First-principles data

crystal & space group & case & method & surface energy σ [J m⁻²] \\
\hline
Cu2GaS3 & Cc & (110) surface plane & r2SCAN & 0.60 \\
HgZnSn2Sb4 & I-4 & (101) surface & RPBE & 0.25 \\
Pd7B3 & P6_3mc & (21-31) surface plane & RPBE & 1.20 \\
Hf2CuSi4 & Cmcm & (151) surface & r2SCAN & 1.86 \\
B2 RhBe & - & (110) surface plane & r2SCAN & 2.43 \\
TiNb2O6 & P321 & (21-31) surface plane & r2SCAN & 1.12 \\
Ba2Ti3O8 & C2/m & (110) surface plane & r2SCAN & 0.59 \\
V2Cr2C3 & Cmcm & (130) surface plane & r2SCAN & 1.92 \\